TaV₂Si₆ [C222], at 5 GPa by SCAN => near-Fermi-level density of states (DOS, window half-width ≈ 0.2 eV) 0.445 states/eV per atom
YSc₂Pd₃ [P4/mmm], +0.8% (001) biaxial strain by PBEsol => near-Fermi-level density of states (DOS, window half-width ≈ 0.2 eV) 0.671 states/eV per atom, mean biaxial stress (tension positive) 1.488 GPa
Au₃In [Pmmn], [010], [100] shear strain component = +1.5% by r2SCAN => near-Fermi-level density of states (DOS, window half-width ≈ 0.2 eV) 0.292 states/eV per atom, strain energy per atom 0.480 meV per atom, τ 0.505 GPa
Sr₂InBi₅ [Cmmm] by HISS (remark: doubtful: it relaxed to a cell whose proportions differ from the given one's by over 8%) => near-Fermi-level density of states (DOS, window half-width ≈ 0.2 eV) 0.399 states/eV per atom